Calculated properties

GGA-PBEsol run on MgSiN2 in R3m, C substituting for N (3-fold site), 1 in 14 (remark: doubtful: the moment doesn't fit the electron count, so bands are partly filled on this k-mesh) finished: total spin moment per cell = 0.778 μB, maximum site-projected spin moment = 0.108 μB
HSE06@PBE run on Sn₄S₇Se in Pm, #6, v_{S}⁰ (site 6 of 7), calculated in a cell of 24 atoms finished: theoretical largest energy gap near the Fermi level = 1.072 eV, theoretical electronic gap between occupied and empty levels = 1.072 eV
LAK run on Bi4S4Br3Cl in Pm finished: directionally averaged hole effective mass (harmonic mean) = 0.856 m0
GGA-PBE run on CuSi₂P₃ in P3m1, #156, (112̄0) surface, 3.7-Å-thick slab finished: theoretical minimum vertical band gap = 0.959 eV
rev-vdW-DF2 run on orthorhombic SnSe in Pnma, #62, two-dimensional crystal, 1 layer thick finished: average nearest-neighbor distance = 2.722 angstrom, separation of the outermost nuclei along the surface normal = 2.805 angstrom, lattice parameter along the a axis = 4.268 angstrom, lattice parameter b = 4.346 angstrom
SevenNet-0 (machine-learned potential) run on LiFeP in P4/nmm, #129, (100) surface, 7.3-Å-thick slab finished: surface energy per unit area = 1.17 J/m^2
GGA-PBE run on hcp Al, (101̄0) surface, 9.8-Å-thick slab (remark: doubtful: it includes the strain energy of another functional's geometry) finished: surface energy per unit area = 0.82 J/m^2; vs observed: Al (Fm-3m): mean surface energy = 1.1 J/m² (300 K, approximate)
DFT-LDA run on Sb₄S₃Te₃ in P1̄, #2, v_{Te}⁰ (3-fold site), supercell size: 30 atoms, reference: pure elements finished: defect formation enthalpy ΔHf = 1.33 eV